Calculated properties

With r2SCAN meta-GGA, we obtain for Ti substituting for La in Rb2LaBiS4 (P2/m) (1 in 4) a net spin magnetisation per cell of 1 Bohr magnetons and a largest atomic spin magnetic moment of 0.891 Bohr magnetons. Calculations on N<sub>O</sub> (site 1 of 2) in tavorite-type FeSO<sub>4</sub>F (C2/c) (1 in 16) with DFT (PBEsol) (remark: not the ground state) yield a net spin magnetisation per cell of 19 Bohr magnetons and a largest atomic spin magnetic moment of 3.964 Bohr magnetons. Calculations on La<sub>Zr</sub> in cubic BZO (Pm-3m) (1 in 8) with r2SCAN meta-GGA yield a net spin magnetisation per cell of 0.999 Bohr magnetons and a largest atomic spin magnetic moment of 0.127 Bohr magnetons. With DFT (PBEsol), we obtain for neutral Vac<sub>Li</sub> (site 1 of 3) in Li<sub>5</sub>NbO<sub>5</sub> (C2/c) (44-atom cell) a net spin magnetisation per cell of 1 Bohr magnetons and a largest atomic spin magnetic moment of 0.192 Bohr magnetons.